Calculated properties

[harmonic transition-state theory on r²SCAN+rVV10//rev-vdW-DF2] step in which adsorbed C2H2 and adsorbed O react to give adsorbed CHC and adsorbed OH on Rh(211) (remark: the same calculation in rev-vdW-DF2 missed its lab check on barriers; the slab's lower magnetic state isn't used): log10 of the forward rate constant in s⁻¹ at 200 °C, per site at unit coverages = 0.4, log10 of the forward rate constant in s⁻¹ at 300 °C, per site at unit coverages = 2.7, log10 of the forward rate constant in s⁻¹ at 400 °C, per site at unit coverages = 4.3, common logarithm of the rate constant of the back reaction in s⁻¹ per site, at 300 °C and unit coverages = -3.3
[rev-vdW-DF2] the reaction MoBr4* → MoBr3* + Br* on Mo(110) precovered with 8.0 N per nm², 1.12 nm² cell (remark: this method missed its lab check on clean surfaces' barriers; an adsorbed state may be short-lived; the saddle has no imaginary mode on a rigid slab; the layer rearranges into a higher form than its reference, and a lower one may exist): Ea of the reverse step, with the products adsorbed apart as the reference = 0.73 eV